Computed values

| formula | space group | method | result |
|---|---|---|---|
| K6AlO3 | P-1 | r2SCAN meta-GGA | enthalpy of formation -1.47 eV per atom |
| Ca6PbN2Se | No. 225 | HSE06 hybrid DFT | magnetic moment 0.00 μB/atom |